{"compound": "orthorhombic GaCr₃N₂", "space_group": "Cmcm, No. 63", "method": "r²SCAN", "elastic stiffness constant C11 [GPa]": 355, "elastic stiffness constant C12 [GPa]": 90.0, "elastic stiffness constant C13 [GPa]": 102, "elastic stiffness constant C22 [GPa]": 305, "elastic stiffness constant C23 [GPa]": 90.9, "elastic stiffness constant C33 [GPa]": 355}
{"compound": "Cs3Pu3SnS8", "space_group": "R-3m", "method": "r2SCAN+rVV10", "cell volume per atom [Å3/atom]": 31.0}
{"compound": "L-antimony(III) oxyfluoride", "space_group": "Pnma, No. 62", "method": "r2SCAN+rVV10", "E(VB) − E(VB−1) [eV]": 0.00}
{"compound": "Y4InC2S", "space_group": "P-6m2", "method": "r²SCAN", "ε″ (interband, 0.5 eV)": 3.9, "ε″ (interband, 0.75 eV)": 8.8, "ε″ (interband, 1 eV)": 15, "ε″ (interband, 1.25 eV)": 15, "ε″ (interband, 1.5 eV)": 12, "ε″ (interband, 2 eV)": 8.9}
{"compound": "Cu2O(SeO3)", "space_group": "P21/c", "method": "r²SCAN", "ratio of bulk modulus to shear modulus": 2.03, "speed of sound (longitudinal) [km s⁻¹]": 4.42, "speed of sound (transverse waves) [km s⁻¹]": 2.41, "mean sound velocity vm [km s⁻¹]": 2.69, "Debye characteristic temperature [K]": 344, "minimum lattice thermal conductivity [W/mK]": 0.95}
{"compound": "trigonal CsPbGaF₆", "space_group": "P312, No. 149", "method": "HSE06", "calculated smallest direct gap [eV]": 6.15, "calculated band gap in the presence of spin-orbit coupling [eV]": 5.50, "calculated minimum direct band gap with spin-orbit coupling [eV]": 5.78}
{"compound": "monoclinic Cu₃Ag", "space_group": "P2₁/m, No. 11", "method": "r²SCAN", "Fermi-level density of states [per eV per atom]": 0.29}
{"compound": "triclinic C₁₇H₁₈O₃", "space_group": "P-1, No. 2", "method": "r2SCAN+rVV10", "G-modulus [GPa]": 5.7, "Young's modulus (Y) [GPa]": 15.1, "lateral contraction ratio ν": 0.32, "theoretical density [g/cm³]": 1.37, "bulk modulus −V(∂P/∂V) [GPa]": 13.2, "elastic anisotropy (universal index)": 1.5}
{"compound": "monoclinic ZrBr₄ (zirconium tetrabromide)", "space_group": "C2/c, No. 15", "method": "r2SCAN+rVV10", "formation energy per atom [eV atom⁻¹]": -1.58, "experimental value": "ZrBr4 (Pa-3): formation enthalpy -760.7 kJ/mol, or -1.577 eV/atom (single crystal, 298.15 K, solution calorimetry)"}
{"compound": "monoclinic LiTlPaS₄", "space_group": "P2₁/m, No. 11", "method": "r²SCAN", "formation energy per atom [eV atom⁻¹]": -1.29}
{"compound": "tetragonal AgSn₄", "space_group": "P4/nbm, No. 125", "method": "r²SCAN", "NN Ag–Sn separation [angstrom]": 2.92}
{"compound": "tetragonal Sm₂PdGa₁₂", "space_group": "P4/nbm, No. 125", "method": "r²SCAN", "plasma energy ħω_p [eV]": 3.68, "rms band velocity at the Fermi level [×10⁵ m/s]": 6.77, "resistivity–mean free path product (ρλ) [×10⁻¹⁶ Ω m²]": 28.0, "minimum plasma energy ħω_p [eV]": 2.48, "ħω_p (max) [eV]": 4.16, "product of bulk resistivity and mean free path (ρ0λ) along the optimal axis [×10⁻¹⁶ Ω m²]": 23.0}